Calculated properties

a 5-atom Bi cluster on W(110), lowest flat-lying form / r2SCAN+rVV10 / shortest Bi-Bi distance within the cluster 3.20 Å / shortest distance to a surface W atom 2.77 Å / net Bader charge on the cluster -0.77 e / net Hirshfeld spin moment on the cluster 0.0 μB / adhesion energy against the free cluster frozen in this shape (positive if bound) 17.70 eV
Bi_4 on single-layer MoS2, lowest-energy flat-lying configuration / r2SCAN+rVV10 (remark: the flat form isn't level) / shortest Bi-Bi distance within the cluster 2.93 Å / shortest distance to a surface S atom 3.48 Å / net Bader charge on the cluster 0.27 e / net Hirshfeld spin moment on the cluster 0.1 μB / adhesion energy against the free cluster frozen in this shape (positive if bound) 0.83 eV
6-atom Bi cluster on the Ta(110) surface, lowest-energy flat-lying configuration / r2SCAN+rVV10 / shortest Bi-Bi distance within the cluster 3.19 Å / shortest distance to a surface Ta atom 2.82 Å / net Bader charge on the cluster -2.19 e / net Hirshfeld spin moment on the cluster 0.0 μB / adhesion energy against the free cluster frozen in this shape (positive if bound) 18.90 eV